phonons alone in r²SCAN, at 300 K predicts that AlN$_3$Sc$_4$ [P6$_3$/mmc, hexagonal] has a r2SCAN electron mean free path at room temperature, including any spin-orbit correction of 9.2 nm and a phonon contribution to the electrical resistivity at room temperature of 26.96 μΩ cm.
phonons alone in r²SCAN, at 300 K predicts that Zr4CuP [P4/mcc] has a r2SCAN electron mean free path at room temperature, including any spin-orbit correction of 3.0 nm and a phonon contribution to the electrical resistivity at room temperature of 64.90 μΩ cm.
the Boltzmann equation for a metal (on r²SCAN's electron-phonon coupling, with PBEsol's spin-orbit correction) predicts that hafnium silicon telluride [P4/nmm, tetragonal] has a r2SCAN electron mean free path at room temperature, including any spin-orbit correction of 15.9 nm, a resistivity due to phonon scattering at room temperature, calculated with the r2SCAN functional and any correction for spin-orbit interaction of 18.71 μΩ cm, a ρ(300 K) for 8 nm × 8 nm wire (r2SCAN, SOC-corrected where applicable) of 32.3 μΩ cm, a Drude relaxation time at room temperature (r2SCAN, with any spin-orbit correction) of 21.7 fs, a ratio of the resistivity along the least conductive direction to that along the most conductive of 17.82 and a smallest principal value of the phonon-limited resistivity tensor at room temperature of 12.83 μΩ cm.
phonons alone in r²SCAN, at 300 K gives Cd$_7$Cs$_3$ [Cmmm, orthorhombic] a r2SCAN electron mean free path at room temperature, including any spin-orbit correction of 1.9 nm and a resistivity due to phonon scattering at room temperature, calculated with the r2SCAN functional and any correction for spin-orbit interaction of 192.36 μΩ cm.
phonons alone in r²SCAN, at 300 K predicts that C$_3$SiZr$_4$ [P6$_3$/mmc, hexagonal] has a r2SCAN electron mean free path at room temperature, including any spin-orbit correction of 6.8 nm and a phonon contribution to the electrical resistivity at room temperature of 29.50 μΩ cm.
phonons alone in r²SCAN, at 300 K predicts that Ga$_5$Sc$_2$Zn [Pbam, orthorhombic] has a r2SCAN electron mean free path at room temperature, including any spin-orbit correction of 12.8 nm and a resistivity due to phonon scattering at room temperature, calculated with the r2SCAN functional and any correction for spin-orbit interaction of 11.56 μΩ cm.
phonons alone in r²SCAN, at 300 K predicts that Cu3AsS4 [P-43m] has a r2SCAN electron mean free path at room temperature, including any spin-orbit correction of 6.0 nm and a phonon contribution to the electrical resistivity at room temperature of 71.96 μΩ cm.
phonons alone in r²SCAN, at 300 K gives S$_2$Se$_2$Y$_3$ [C2/m, monoclinic] a r2SCAN electron mean free path at room temperature, including any spin-orbit correction of 6.8 nm and a resistivity due to phonon scattering at room temperature, calculated with the r2SCAN functional and any correction for spin-orbit interaction of 46.14 μΩ cm.
phonons alone in r²SCAN, at 300 K predicts that La3MgO [Pm-3m] has a r2SCAN electron mean free path at room temperature, including any spin-orbit correction of 5.4 nm and a phonon contribution to the electrical resistivity at room temperature of 26.01 μΩ cm.
phonons alone in r²SCAN, at 300 K gives GaRhY [Pnma, orthorhombic] a r2SCAN electron mean free path at room temperature, including any spin-orbit correction of 3.7 nm and a resistivity due to phonon scattering at room temperature, calculated with the r2SCAN functional and any correction for spin-orbit interaction of 47.94 μΩ cm.
the Boltzmann equation for a metal (on r²SCAN's electron-phonon coupling, with PBEsol's spin-orbit correction) predicts that ThPtAl6 [P4/mmm] has a r2SCAN electron mean free path at room temperature, including any spin-orbit correction of 11.0 nm, a phonon contribution to the electrical resistivity at room temperature of 25.41 μΩ cm, a ρ(300 K) for 8 nm × 8 nm wire (r2SCAN, SOC-corrected where applicable) of 49.5 μΩ cm, a Drude relaxation time at room temperature (r2SCAN, with any spin-orbit correction) of 16.3 fs, a maximum-to-minimum directional resistivity ratio from r2SCAN with any spin-orbit coupling correction of 1.37 and a r2SCAN electron-phonon resistivity at room temperature in the lowest-resistivity direction, including any SOC correction of 23.12 μΩ cm.
the Boltzmann equation for a metal (on r²SCAN's electron-phonon coupling, with PBEsol's spin-orbit correction) gives BCHf$_2$ [Cmcm, orthorhombic] a r2SCAN electron mean free path at room temperature, including any spin-orbit correction of 8.2 nm, a resistivity due to phonon scattering at room temperature, calculated with the r2SCAN functional and any correction for spin-orbit interaction of 22.03 μΩ cm, a ρ(300 K) for 8 nm × 8 nm wire (r2SCAN, SOC-corrected where applicable) of 26.4 μΩ cm, a Drude relaxation time at room temperature (r2SCAN, with any spin-orbit correction) of 13.9 fs, a ratio of the resistivity along the least conductive direction to that along the most conductive of 2.11 and a smallest principal value of the phonon-limited resistivity tensor at room temperature of 15.09 μΩ cm.
the Boltzmann equation for a metal (on r²SCAN's electron-phonon coupling, with PBEsol's spin-orbit correction) gives lanthanum platinum borocarbide [I4/mmm, tetragonal] a r2SCAN electron mean free path at room temperature, including any spin-orbit correction of 4.8 nm, a phonon contribution to the electrical resistivity at room temperature of 39.33 μΩ cm, a ρ(300 K) for 8 nm × 8 nm wire (r2SCAN, SOC-corrected where applicable) of 53.2 μΩ cm, a Drude relaxation time at room temperature (r2SCAN, with any spin-orbit correction) of 6.6 fs, a maximum-to-minimum directional resistivity ratio from r2SCAN with any spin-orbit coupling correction of 1.36 and a r2SCAN electron-phonon resistivity at room temperature in the lowest-resistivity direction, including any SOC correction of 35.88 μΩ cm.
the Boltzmann equation for a metal (on r²SCAN's electron-phonon coupling, with PBEsol's spin-orbit correction) predicts that In$_4$PtY [Cmcm, orthorhombic] has a r2SCAN electron mean free path at room temperature, including any spin-orbit correction of 10.3 nm, a resistivity due to phonon scattering at room temperature, calculated with the r2SCAN functional and any correction for spin-orbit interaction of 25.81 μΩ cm, a ρ(300 K) for 8 nm × 8 nm wire (r2SCAN, SOC-corrected where applicable) of 32.1 μΩ cm, a Drude relaxation time at room temperature (r2SCAN, with any spin-orbit correction) of 12.4 fs, a ratio of the resistivity along the least conductive direction to that along the most conductive of 2.65 and a smallest principal value of the phonon-limited resistivity tensor at room temperature of 16.42 μΩ cm.
phonons alone in r²SCAN, at 300 K predicts that GaNTi$_3$ [Cmcm, orthorhombic] has a r2SCAN electron mean free path at room temperature, including any spin-orbit correction of 4.6 nm and a phonon contribution to the electrical resistivity at room temperature of 30.14 μΩ cm.
phonons alone in r²SCAN, at 300 K predicts that Sc$_5$Se$_4$Si [I4/m, tetragonal] has a r2SCAN electron mean free path at room temperature, including any spin-orbit correction of 6.0 nm and a phonon contribution to the electrical resistivity at room temperature of 27.72 μΩ cm.